DFT results

Calculations on CaPuBr₄ in No. 12 with r²SCAN+rVV10 yield a density of states at the Fermi level with spin-orbit coupling of 0.31 per eV per atom.